DFT results

[r2SCAN + harmonic transition-state theory] orthorhombic ZrSi2 [Cmcm], migration of the Ar interstitial, Ar replacing Si at rest, the Si atom expelled, D along [010] (slowest direction) (remark: not checked against measurements; the small cell strains the saddle, raising its energy; one saddle of the network is mostly a move of host atoms, with an assumed prefactor; most of the impurity would be trapped at vacancies, so a measured diffusivity would be lower; reaching this path from the most stable site may cost more): log10 of the diffusion coefficient in m²/s at 100 °C = -57.1, log10 of the diffusion coefficient in m²/s at 400 °C = -34.6, log10 of the diffusion coefficient in m²/s at 800 °C = -24.2, diffusion activation energy Q (from the slope of the Arrhenius plot at 400 °C) = 3.74 eV, log₁₀ of the diffusivity prefactor in m²/s at 400 °C = -6.6
[r2SCAN+rVV10 + harmonic transition-state theory on rescaled r2SCAN geometries and vibrations] tetragonal WSi2 [I4/mmm], migration of the N interstitial, easiest diffusion direction, lying in (001) (remark: not checked against measurements): log10 of the diffusion coefficient in m²/s at 100 °C = -18.9, log10 of the diffusion coefficient in m²/s at 400 °C = -13.4, log10 of the diffusion coefficient in m²/s at 800 °C = -10.9, diffusion activation energy Q (from the slope of the Arrhenius plot at 400 °C) = 0.91 eV, log₁₀ of the diffusivity prefactor in m²/s at 400 °C = -6.5
[r2SCAN+rVV10 + harmonic transition-state theory on rescaled r2SCAN geometries and vibrations] RhSi [Pnma], S migration by the interstitial mechanism, on the way S takes a site of Si and pushes that atom out, in the fastest direction, along [010] (remark: not checked against measurements; most of the impurity would be trapped at vacancies, so a measured diffusivity would be lower): log10 of the diffusion coefficient in m²/s at 100 °C = -24.2, log10 of the diffusion coefficient in m²/s at 400 °C = -16.0, log10 of the diffusion coefficient in m²/s at 800 °C = -12.2, diffusion activation energy Q (from the slope of the Arrhenius plot at 400 °C) = 1.36 eV, log₁₀ of the diffusivity prefactor in m²/s at 400 °C = -5.8
[r2SCAN+rVV10 + harmonic transition-state theory on rescaled r2SCAN geometries and vibrations] Ti2AlC [P63/mmc], Cl migration by the interstitial mechanism, in the fastest direction, within the (001) plane (remark: not checked against measurements; one saddle of the network is mostly a move of host atoms, with an assumed prefactor; a lower path may have been missed; most of the impurity would be trapped at vacancies, so a measured diffusivity would be lower): log10 of the diffusion coefficient in m²/s at 100 °C = -21.2, log10 of the diffusion coefficient in m²/s at 400 °C = -14.2, log10 of the diffusion coefficient in m²/s at 800 °C = -11.0, diffusion activation energy Q (from the slope of the Arrhenius plot at 400 °C) = 1.16 eV, log₁₀ of the diffusivity prefactor in m²/s at 400 °C = -5.5
[r2SCAN + harmonic transition-state theory] hexagonal TaN [P-62m], migration of the O interstitial, O displacing N from its site, fastest direction lying in the (001) plane (remark: not checked against measurements; a lower path may have been missed): log10 of the diffusion coefficient in m²/s at 100 °C = -72.2, log10 of the diffusion coefficient in m²/s at 400 °C = -42.3, log10 of the diffusion coefficient in m²/s at 800 °C = -28.4, diffusion activation energy Q (from the slope of the Arrhenius plot at 400 °C) = 4.98 eV, log₁₀ of the diffusivity prefactor in m²/s at 400 °C = -5.0
[PBEsol + harmonic transition-state theory on rescaled r2SCAN geometries and vibrations] Ni2Al3 [P-3m1], P migration by the interstitial mechanism, at rest P takes a site of Al and pushes that atom out, in the slowest direction, along [001] (remark: not checked against measurements; one saddle of the network is mostly a move of host atoms, with an assumed prefactor; most of the impurity would be trapped at vacancies, so a measured diffusivity would be lower): log10 of the diffusion coefficient in m²/s at 100 °C = -41.3, log10 of the diffusion coefficient in m²/s at 400 °C = -25.2, log10 of the diffusion coefficient in m²/s at 800 °C = -17.9, diffusion activation energy Q (from the slope of the Arrhenius plot at 400 °C) = 2.66 eV, log₁₀ of the diffusivity prefactor in m²/s at 400 °C = -5.3
[r2SCAN + harmonic transition-state theory] hexagonal NbSi2 [P6_222], migration of the B interstitial, easiest diffusion direction, lying in (001) (remark: not checked against measurements): log10 of the diffusion coefficient in m²/s at 100 °C = -35.8, log10 of the diffusion coefficient in m²/s at 400 °C = -22.4, log10 of the diffusion coefficient in m²/s at 800 °C = -16.2, diffusion activation energy Q (from the slope of the Arrhenius plot at 400 °C) = 2.23 eV, log₁₀ of the diffusivity prefactor in m²/s at 400 °C = -5.7
[PBEsol + harmonic transition-state theory on rescaled r2SCAN geometries and vibrations] cubic Mo3Si [Pm-3n], migration of the He interstitial (remark: not checked against measurements; most of the impurity would be trapped at vacancies, so a measured diffusivity would be lower): log10 of the diffusion coefficient in m²/s at 100 °C = -10.1, log10 of the diffusion coefficient in m²/s at 400 °C = -8.5, log10 of the diffusion coefficient in m²/s at 800 °C = -7.9, diffusion activation energy Q (from the slope of the Arrhenius plot at 400 °C) = 0.26 eV, log₁₀ of the diffusivity prefactor in m²/s at 400 °C = -6.6
[RPBE + harmonic transition-state theory on rescaled r2SCAN geometries and vibrations] cubic W [Pm-3n], migration of the C interstitial (remark: the same calculation in r2SCAN missed its lab check on diffusivities): log10 of the diffusion coefficient in m²/s at 100 °C = -16.8, log10 of the diffusion coefficient in m²/s at 400 °C = -12.3, log10 of the diffusion coefficient in m²/s at 800 °C = -10.2, diffusion activation energy Q (from the slope of the Arrhenius plot at 400 °C) = 0.76 eV, log₁₀ of the diffusivity prefactor in m²/s at 400 °C = -6.6
[PBEsol + harmonic transition-state theory on rescaled r2SCAN geometries and vibrations] trigonal V2N [P-31m], migration of the B interstitial, transport along [001], the axis of lowest mobility (remark: not checked against measurements; the lowest interstitial has a host atom off its site, which may take a high barrier to reach; in the undisturbed crystal it would dissolve less, bind to vacancies more strongly and perhaps move faster; one saddle of the network is mostly a move of host atoms, with an assumed prefactor): log10 of the diffusion coefficient in m²/s at 100 °C = -45.0, log10 of the diffusion coefficient in m²/s at 400 °C = -27.7, log10 of the diffusion coefficient in m²/s at 800 °C = -19.7, diffusion activation energy Q (from the slope of the Arrhenius plot at 400 °C) = 2.87 eV, log₁₀ of the diffusivity prefactor in m²/s at 400 °C = -6.2
[RPBE + harmonic transition-state theory on rescaled r2SCAN geometries and vibrations] added hydrogen atom in amorphous W64B20N16, averaged over structural models, excluding tunneling (remark: not checked against measurements; for H in metallic glasses such barriers are mostly above the measured ones; a learned potential made the glass; may be off by several orders of magnitude): log10 of the diffusion coefficient in m²/s at 25 °C = -21.0, log10 of the diffusion coefficient in m²/s at 100 °C = -18.1, log10 of the diffusion coefficient in m²/s at 400 °C = -12.9
[r2SCAN+rVV10 + harmonic transition-state theory on rescaled r2SCAN geometries and vibrations] Ta5N6 [P63/mcm], C migration by the interstitial mechanism, at rest C takes a site of N and pushes that atom out, in the slowest direction, along [001] (remark: not checked against measurements; the real crystal is probably full of vacancies, unlike this ideal one; most of the impurity would be trapped at vacancies, so a measured diffusivity would be lower): log10 of the diffusion coefficient in m²/s at 100 °C = -54.9, log10 of the diffusion coefficient in m²/s at 400 °C = -33.0, log10 of the diffusion coefficient in m²/s at 800 °C = -22.9, diffusion activation energy Q (from the slope of the Arrhenius plot at 400 °C) = 3.62 eV, log₁₀ of the diffusivity prefactor in m²/s at 400 °C = -5.9
[RPBE + harmonic transition-state theory on rescaled r2SCAN geometries and vibrations] hexagonal VN [P-6m2], migration of the F interstitial, F replacing and ejecting N, fast direction, weakly anisotropic (remark: not checked against measurements; a lower path may have been missed; most of the impurity would be trapped at vacancies, so a measured diffusivity would be lower): log10 of the diffusion coefficient in m²/s at 100 °C = -53.3, log10 of the diffusion coefficient in m²/s at 400 °C = -32.0, log10 of the diffusion coefficient in m²/s at 800 °C = -22.1, diffusion activation energy Q (from the slope of the Arrhenius plot at 400 °C) = 3.54 eV, log₁₀ of the diffusivity prefactor in m²/s at 400 °C = -5.5
[r2SCAN + harmonic transition-state theory] an extra C atom in amorphous Ta75Si25, mean over cells, no tunneling (remark: not checked against measurements; the glass itself settled at a site, which makes this unsure; a most stable site has a host atom moved to another place, and a lower one may have been missed; for H in metallic glasses such barriers are mostly above the measured ones; a learned potential made the glass; may be off by several orders of magnitude): log10 of the diffusion coefficient in m²/s at 25 °C = -50.5, log10 of the diffusion coefficient in m²/s at 100 °C = -41.7, log10 of the diffusion coefficient in m²/s at 400 °C = -25.9
[r2SCAN+rVV10 + harmonic transition-state theory on rescaled r2SCAN geometries and vibrations] tetragonal Ti2CN [I4_1/amd], migration of the F interstitial, stable site: F in place of N, N pushed out, slowest path inside the (001) plane (remark: not checked against measurements; the lowest interstitial has a host atom off its site, which may take a high barrier to reach; in the undisturbed crystal it would dissolve less, bind to vacancies much more strongly and perhaps move faster; most of the impurity would be trapped at vacancies, so a measured diffusivity would be lower; reaching this path from the most stable site may cost more): log10 of the diffusion coefficient in m²/s at 100 °C = -36.0, log10 of the diffusion coefficient in m²/s at 400 °C = -23.4, log10 of the diffusion coefficient in m²/s at 800 °C = -17.5, diffusion activation energy Q (from the slope of the Arrhenius plot at 400 °C) = 2.10 eV, log₁₀ of the diffusivity prefactor in m²/s at 400 °C = -7.6
[r2SCAN+rVV10 + harmonic transition-state theory on rescaled r2SCAN geometries and vibrations] trigonal Ta2N [P-31m], migration of the S interstitial, kick-out configuration with S in place of N at the energy minimum, transport in the fastest direction, lying within the (001) plane (remark: not checked against measurements; the lowest interstitial has a host atom off its site, which may take a high barrier to reach; in the undisturbed crystal it would dissolve less, bind to vacancies more strongly and perhaps move faster; one saddle of the network is mostly a move of host atoms, with an assumed prefactor; most of the impurity would be trapped at vacancies, so a measured diffusivity would be lower; reaching this path from the most stable site may cost more): log10 of the diffusion coefficient in m²/s at 100 °C = -29.4, log10 of the diffusion coefficient in m²/s at 400 °C = -19.1, log10 of the diffusion coefficient in m²/s at 800 °C = -14.4, diffusion activation energy Q (from the slope of the Arrhenius plot at 400 °C) = 1.71 eV, log₁₀ of the diffusivity prefactor in m²/s at 400 °C = -6.4
[r2SCAN + harmonic transition-state theory] added carbon atom in amorphous Ti42C17N41, averaged over structural models, excluding tunneling (remark: not checked against measurements; the glass itself settled at a site, which makes this unsure; a most stable site has a host atom moved to another place, and a lower one may have been missed; an unconverged hop may be higher; the glass itself settled at a saddle, which makes this unsure; one hop may have a higher saddle; exchange with the host's own atoms wasn't searched, and may be easier; for H in metallic glasses such barriers are mostly above the measured ones; a learned potential made the glass; may be off by several orders of magnitude): log10 of the diffusion coefficient in m²/s at 25 °C = -59.8, log10 of the diffusion coefficient in m²/s at 100 °C = -49.1, log10 of the diffusion coefficient in m²/s at 400 °C = -30.2
[r2SCAN + harmonic transition-state theory] Ni2Si [Pnma], Br migration by the interstitial mechanism, at rest Br takes a site of Si and pushes that atom out, in the slowest direction, along [010] (remark: not checked against measurements; the whole cell distorts with the interstitial, so it may depend much on the cell's size; the small cell strains the interstitial, raising its energy; the small cell strains the saddle, raising its energy; the whole cell distorts at a saddle, so it may depend much on the cell's size; one saddle of the network is mostly a move of host atoms, with an assumed prefactor; an unconverged hop may be higher; a lower path may have been missed; most of the impurity would be trapped at vacancies, so a measured diffusivity would be lower): log10 of the diffusion coefficient in m²/s at 100 °C = -19.7, log10 of the diffusion coefficient in m²/s at 400 °C = -14.2, log10 of the diffusion coefficient in m²/s at 800 °C = -11.7, diffusion activation energy Q (from the slope of the Arrhenius plot at 400 °C) = 0.88 eV, log₁₀ of the diffusivity prefactor in m²/s at 400 °C = -7.6
[r2SCAN+rVV10 + harmonic transition-state theory on rescaled r2SCAN geometries and vibrations] cubic ZrN [Fm-3m], migration of the Ar interstitial, in its equilibrium configuration Ar kicks out a host N atom and occupies its site (remark: not checked against measurements; the small cell strains the interstitial, raising its energy; the small cell strains the saddle, raising its energy; one saddle of the network is mostly a move of host atoms, with an assumed prefactor; most of the impurity would be trapped at vacancies, so a measured diffusivity would be lower): log10 of the diffusion coefficient in m²/s at 100 °C = -30.2, log10 of the diffusion coefficient in m²/s at 400 °C = -19.9, log10 of the diffusion coefficient in m²/s at 800 °C = -15.1, diffusion activation energy Q (from the slope of the Arrhenius plot at 400 °C) = 1.71 eV, log₁₀ of the diffusivity prefactor in m²/s at 400 °C = -7.1
[r2SCAN + harmonic transition-state theory] added sulfur atom in amorphous MoN, averaged over structural models, excluding tunneling (remark: not checked against measurements; a most stable site has a host atom moved to another place, and a lower one may have been missed; an unconverged hop may be higher; leaves out a cell with no converged saddle; for H in metallic glasses such barriers are mostly above the measured ones; a learned potential made the glass; may be off by several orders of magnitude): log10 of the diffusion coefficient in m²/s at 25 °C = -73.9, log10 of the diffusion coefficient in m²/s at 100 °C = -60.5, log10 of the diffusion coefficient in m²/s at 400 °C = -36.7
[r2SCAN+rVV10 + harmonic transition-state theory on rescaled r2SCAN geometries and vibrations] tetragonal MoSi2 [I4/mmm], migration of the S interstitial, easiest diffusion direction, lying in (001) (remark: not checked against measurements; most of the impurity would be trapped at vacancies, so a measured diffusivity would be lower): log10 of the diffusion coefficient in m²/s at 100 °C = -21.8, log10 of the diffusion coefficient in m²/s at 400 °C = -15.1, log10 of the diffusion coefficient in m²/s at 800 °C = -12.1, diffusion activation energy Q (from the slope of the Arrhenius plot at 400 °C) = 1.10 eV, log₁₀ of the diffusivity prefactor in m²/s at 400 °C = -6.9
[PBEsol + harmonic transition-state theory on rescaled r2SCAN geometries and vibrations] hexagonal NbB2 [P6/mmm], migration of the O interstitial, easiest diffusion direction, lying in (001) (remark: not checked against measurements; the real crystal is probably full of vacancies, unlike this ideal one; most of the impurity would be trapped at vacancies, so a measured diffusivity would be lower): log10 of the diffusion coefficient in m²/s at 100 °C = -18.4, log10 of the diffusion coefficient in m²/s at 400 °C = -13.3, log10 of the diffusion coefficient in m²/s at 800 °C = -10.9, diffusion activation energy Q (from the slope of the Arrhenius plot at 400 °C) = 0.86 eV, log₁₀ of the diffusivity prefactor in m²/s at 400 °C = -6.9
[RPBE + harmonic transition-state theory on rescaled r2SCAN geometries and vibrations] cubic Pt [Fm-3m], migration of the S interstitial (remark: not checked against measurements; run without spin, though r2SCAN would give the crystal moments; the small cell strains the interstitial, raising its energy; the small cell strains the saddle, raising its energy; most of the impurity would be trapped at vacancies, so a measured diffusivity would be lower): log10 of the diffusion coefficient in m²/s at 100 °C = -17.7, log10 of the diffusion coefficient in m²/s at 400 °C = -12.7, log10 of the diffusion coefficient in m²/s at 800 °C = -10.4, diffusion activation energy Q (from the slope of the Arrhenius plot at 400 °C) = 0.83 eV, log₁₀ of the diffusivity prefactor in m²/s at 400 °C = -6.5